First-principles data

formula & system & functional & remark & result \\
\hline
amorphous Al2O3 on β-Ga2O3(-201) & O vacancy (charge 0; 1.0 Å into the amorphous Al2O3 from the interface; nearest its centre are Al at 1.4 Å, Al at 1.7 Å and Al at 1.9 Å) in a stack & PBEsol on HSE06 geometries & atoms' shifts narrowly missed their lab check; one small model of the interface; the glass has partly ordered & initial-state O 1s binding-energy shift caused by the defect (one atom 2.6 Å from the defect's centre, the higher in value of 2 sorts there) 0.31 eV; initial-state O 1s binding-energy shift caused by the defect (one atom 2.7 Å from the defect's centre) 0.25 eV; initial-state O 1s binding-energy shift caused by the defect (mean over 2 atoms 2.8 Å from the defect's centre) 0.05 eV; initial-state O 1s binding-energy shift caused by the defect (one atom 2.9 Å from the defect's centre) 0.05 eV; initial-state Al 2p binding-energy shift caused by the defect (one atom 3.0 Å from the defect's centre) 0.06 eV; initial-state O 1s binding-energy shift caused by the defect (one atom 3.1 Å from the defect's centre) 0.04 eV \\
Ge(100)-(2×1), with one H on each dimer atom & band of the antisymmetric Si-C stretch of CH3 bonded to Si (mixed with the rock of CH3 bonded to Si; 2 modes per cell) at the reacting site after the step Ge-H* + SiMe3(NMe2) → Ge-SiMe3* + HNMe2, 1.3 nm² cell & rev-vdW-DF2 & the product may have lower forms & mean length of the stretching bonds 1.882 Å \\